Calculated properties

r2SCAN meta-GGA gives CeIr3B2 (P6/mmm) a mass per unit volume of 15.04 g cm⁻³, a signed distance to the hull of all other phases (positive above) of 5 meV per atom, a cohesive energy (E_coh) of 7.04 eV per atom and a total density of states (TDOS) at E_F of 0.37 per eV per atom.